DFT results

formula; theory; result
vertical PtTeS/ZrS2 heterostructure of monolayers; r2SCAN+rVV10 with HSE06 band edges; ΔE_c (PtTeS relative to ZrS2) -0.257 eV
vertical Mo0.5W0.5S2/PtTe2 heterostructure of monolayers; r2SCAN+rVV10 with HSE06 band edges; ΔE_c (Mo0.5W0.5S2 relative to PtTe2) -0.017 eV
vertical PdS2/MoTeSe heterostructure of monolayers; r2SCAN+rVV10 with HSE06 band edges; ΔE_c (PdS2 relative to MoTeSe) 0.170 eV
GaS on Mo0.75W0.25Se2; r2SCAN+rVV10 with HSE06 band edges; ΔE_c (GaS relative to Mo0.75W0.25Se2) 0.236 eV
vertical HfS2/MgAl2S4 heterostructure of monolayers; r2SCAN+rVV10 with HSE06 band edges; ΔE_c (HfS2 relative to MgAl2S4) -1.950 eV
vertical GaSe/HfSeS heterostructure of monolayers; r2SCAN+rVV10 with HSE06 band edges; ΔE_c (GaSe relative to HfSeS) 1.365 eV
vertical MoTeSe/Mo0.25W0.75Se2 heterostructure of monolayers; r2SCAN+rVV10 with HSE06 band edges; ΔE_c (MoTeSe relative to Mo0.25W0.75Se2) -0.537 eV
vertical GaSe/MoSeS heterostructure of monolayers; r2SCAN+rVV10 with HSE06 band edges; ΔE_c (GaSe relative to MoSeS) 0.986 eV